Computed values

Crystal, Symmetry, Theory, Remark, net magnetic moment μ [μB/atom]
Mg11CoMo12O48, C2, r²SCAN+U, the magnetic order is undecided, 0.04
Ni3Cr4NbO12, P1, r²SCAN+U, the magnetic order is undecided, 0.25
Pt3GeSe5, P21/m, r²SCAN+rVV10, -, 0.00
NaIn3, C2/m, r²SCAN, -, 0.00
Hf4O5H6, P21/m, r²SCAN, -, 0.00
Y3Fe7Os2, R-3m, r²SCAN, -, 0.00
VCu3P2, Pmc21, r²SCAN+rVV10, -, 0.00
FeCoSi, C2/m, r²SCAN, the magnetic order is undecided, 0.00
MgSbO(PO4), P-1, r²SCAN+U+rVV10, -, 0.00
Y3B, I4/mmm, r²SCAN, the magnetic order is undecided, 0.08
ScHg2Sn, Cmcm, r²SCAN+rVV10, -, 0.00
K24Al2Si2Sb6P6Te, P-3, r²SCAN, -, 0.00
BaGdTe2, P63/mmc, r²SCAN, the magnetic order is undecided, 0.00
YMoO3, Pnma, r²SCAN+U, -, 0.00
Cu2Ni2O5, C2/m, r²SCAN+U, -, 0.00
SiTe4, P-4, r²SCAN, -, 0.00